Calculated properties

InGaZnO4 in a low-density amorphous state at 4.75 g/cm³, In atom (neighbours O at 2.15, 2.17, 2.20, 2.21, 2.35 and 2.55 Å; H at 2.33 Å; nearest metal Ga at 3.07 Å; 2.15 Å from the defect) at an O vacancy holding one H (charge 0; as H on metal; the missing O was bonded to 1 In and 3 Zn; nearest metals Zn at 1.8 Å, Zn at 1.9 Å, In at 2.1 Å, Zn at 2.3 Å and Zn at 3.4 Å); HSE06 on r2SCAN geometries (remark: not checked against measurements; a learned potential made the glass; this method's Ga and In couplings were 30 to 70% too small in two measured radicals; the isotropic part lacks core polarization; this form is never the stable one in HSE06); A_iso(¹¹⁵In): 75.4 MHz; principal hyperfine parameter Aii of ¹¹⁵In (smallest in magnitude): 73.7 MHz; A_mid(¹¹⁵In) (hyperfine principal value of intermediate magnitude): 74.3 MHz; ¹¹⁵In HFCC (largest-magnitude principal component): 78.3 MHz